Computed values

Within DFT (r2SCAN), a F atom occupying an O lattice site adjacent to a H interstitial in wurtzite BeO (charge 0, Cs symmetry, atom: the defect's H, with 2 Be as neighbours) is found to have a Be–H–Be bond angle of 165 degrees.